With GGA-PBEsol, we obtain for Ru4Ge3Sn in R3 ((0001)-plane biaxial strain: +2.4%) a (0001) out-of-plane strain of -1.718 %.